First-principles data

Calculations on tetragonal InGaB2N4 (space group I-42m) (-0.8% (110) biaxial strain) with PBEsol yield a minimum optical phonon frequency ω_min at the Γ point (imaginary modes negative) of 207.7 1/cm, an orientation-averaged phonon thermal conductivity at 300 K of 41.17 W/m-K, a κph(300 K) perpendicular to the c axis of 41.59 W/m-K, a lattice thermal conductivity in the c direction at 300 K of 40.33 W/m-K and a directionally averaged lattice thermal conductivity at 300 K without isotope scattering of 42.02 W/m-K. Calculations on CuIn (space group P63/mmc) (+3% uniaxial strain along [1-100]) with HSE06 (remark: doubtful: the k-mesh, or the interpolation on it, may be too coarse) yield a minimum optical phonon frequency ω_min at the Γ point (imaginary modes negative) of 100.2 1/cm. With PET-OMAD-S (machine-learned potential), we obtain for LiYS2 (space group P-3m1) a minimum optical phonon frequency ω_min at the Γ point (imaginary modes negative) of 101.7 1/cm. With PBEsol, we obtain for tetragonal Hf2TaNbGe2 (space group P-4m2) a minimum optical phonon frequency ω_min at the Γ point (imaginary modes negative) of 92.39 1/cm, an e-ph resistivity at 300 K (I ∥ ab) of 13.86 μΩ cm, a phonon resistivity ρph parallel to c at T = 300 K of 37.54 μΩ cm, an electron-phonon coupling constant λ of 0.244 and a conduction-electron mean free path at 300 K of 11.43 nm.